Computed values

I (space group #139) | r²SCAN (remark: doubtful) | Fermi velocity averaged over the Fermi surface: 13.57 10⁵ m/s
CaCoF5 (space group #12), -3% equibiaxial strain in (001) | GGA-PBEsol | maximum atom-resolved spin moment: 3.027 μB | elastic strain energy: 21.54 meV/atom | mean in-plane stress (negative in compression): -7.872 GPa
CB4Cl6O (space group #160), applied [0001]–[11-20] shear of +1.5% | r²SCAN | theoretical direct band gap: 4.644 eV
InAl4Sb2As3 (space group #119) | HSE | C13: 46.50 GPa | C33: 96.54 GPa | C44: 45.98 GPa | ν_VRH: 0.260 | estimated Vickers hardness (empirical correlation): 5.467 GPa | polycrystalline longitudinal elastic wave velocity vl: 5.073 km s⁻¹